normally bonded Si-Si pair close to the interface in SiO2-on-Si(001) model 3, 1.6 Å into the Si from interface 1, total charge 0, reaction: Si-Si + H2 → Si-H + H-Si; HISS (remark: one path at one site in one model; the reactants have a lower arrangement; not checked against measurements); barrier for the forward reaction 1.88 eV; reaction energy -0.05 eV
O vacancy near the interface of SiO2 on the polar faces of 4H-SiC, 3.1 Å into the amorphous SiO2 from interface 1, the Si face, (0001), of 4H-SiC against SiO2, total charge 0, reaction: Si-Si + H2O → Si-OH + H-Si; HISS (remark: one path at one site in one model; a route with other bond changes is lower; not checked against measurements); barrier for the forward reaction 3.38 eV; back-reaction barrier, E_b,rev 4.32 eV
SiO2 on Si0.75Ge0.25(001) strained to Si, Si dangling bond (backed by two Si and one Ge, a centre of the Pb family) near the interface, 0.9 Å into the Si0.75Ge0.25 from interface 1, total charge 0, reaction: Si• + H2O → Si-OH + H; LC-ωPBE (remark: one path at one site in one model; the released atom ends up bonded, not free; not checked against measurements); barrier for the forward reaction 1.11 eV